DFT results

formula, symmetry, theory, ⟨ε2^inter⟩ (800–2500 nm)
Zr9Cu2P4, P4/mbm, DFT-r2SCAN, 34
Ba3Pd2P3, Cmcm, r²SCAN+rVV10, 7.4
trigonal Sc3Rh4Ga2, P-3m1, DFT-r2SCAN, 29
tetragonal WNi2Ir, I-4m2, DFT-r2SCAN, 37
CaAu11Al, C2/m, DFT-r2SCAN, 45
rhombohedral Hf4TaC5, R-3m, DFT-r2SCAN, 14
ZrMnSn, P63/mmc, DFT-r2SCAN, 27
La5Pd6, Cmmm, DFT-r2SCAN, 25
hexagonal YNi2B, P6222, DFT-r2SCAN, 39
CrFe2Zn, Cmmm, DFT-r2SCAN, 44
hexagonal NbCoIr, P63/mmc, DFT-r2SCAN, 33
La4RuIr2, C2/m, DFT-r2SCAN, 29
orthorhombic Tm2OsB6, Pbam, DFT-r2SCAN, 11
orthorhombic Ti3Ni5, Ibam, DFT-r2SCAN, 34
orthorhombic W2RhIr, Pmmm, DFT-r2SCAN, 23
Zr2AgAl, I4/mmm, DFT-r2SCAN, 31
orthorhombic La5BiSe4, Immm, r²SCAN+rVV10, 6.8
tetragonal Ir8Pd, I4/mmm, DFT-r2SCAN, 88
Sn2TaSe6, C2/m, r²SCAN+rVV10, 6.3
hexagonal BaNiSbH2, P63/mmc, DFT-r2SCAN, 14
orthorhombic Ti3AlC, Cmcm, DFT-r2SCAN, 20
tetragonal Zr4RhCu, P4/mmm, DFT-r2SCAN, 46
AgAu6Sn, P-6m2, DFT-r2SCAN, 51
CsCl-type LiPd, -, DFT-r2SCAN, 3.3
tetragonal Y2TiMnSi2, P-4m2, DFT-r2SCAN, 22
hexagonal LaHfGe3, P63/mmc, DFT-r2SCAN, 29
tetragonal Hf2Sb, I4/mmm, DFT-r2SCAN, 22
monoclinic Sr3Au4As2, C2/m, r²SCAN+rVV10, 6.4
monoclinic Gd2Mo2C3, C2/m, DFT-r2SCAN, 34
tetragonal ordered Ag3In0.2Ga0.8, P4/mmm, DFT-r2SCAN, 27
tetragonal NbCo2Cu, P4/mmm, DFT-r2SCAN, 40
hexagonal Sr2La3Si7, P-62m, DFT-r2SCAN, 26